Calculated properties

When Be-doped InSb (F-43m, 9.0×10²⁰ cm⁻³, 6.25% of In sites substituted) (periodic array of neutral dopants, at the undoped r2SCAN+rVV10 lattice, no spin-orbit coupling) is calculated with HSE06 on r2SCAN geometries (remark: not checked against measurements), the number of free holes per dopant atom is 1 and the theoretical undoped host band gap is 0.315 eV.

We ran r2SCAN meta-GGA on V-doped Ge (Fd-3m, 3.12 at.% substitutional V, 1.4×10²¹ cm⁻³) (periodic array of neutral dopants, at the undoped r2SCAN lattice, no spin-orbit coupling, conduction band edge taken at L) (remark: not checked against measurements) and found that its number of free holes per dopant atom is 1.

When Si-doped AlSb (F-43m, 2.7×10²⁰ cm⁻³, 1.56% of Sb sites substituted) (periodic array of neutral dopants, at the undoped r2SCAN+rVV10 lattice, no spin-orbit coupling) is calculated with TASK on r2SCAN geometries (remark: not checked against measurements), the number of free holes per dopant atom is 1.

We ran HSE06 on r2SCAN geometries on Mg-doped GaP (F-43m, 7.7×10²⁰ cm⁻³, 3.12% of Ga sites substituted) (periodic array of neutral dopants, at the undoped r2SCAN lattice, no spin-orbit coupling) (remark: not checked against measurements) and found that its number of free holes per dopant atom is 1 and its theoretical undoped host band gap is 2.262 eV.